La2Ni3IrSn4 (C222), Al substituting for Sn (site 2 of 3), 1 in 12 by PBEsol → energy of substitution 0.04 eV
In3SbS6 (P2_1/m, #11), substitutional Si impurity at the Sb site, 1 of 4 replaced by r²SCAN+rVV10 → energy of substitution 0.61 eV